{"compound": "ZrTi3", "space_group": "Cmcm", "measured": "Ti0.75Zr0.25 (alloy, α (hcp), P63/mmc): band gap 0 eV (a metal, no gap)", "method": "mBEEF", "calculated band gap [eV]": 0.00}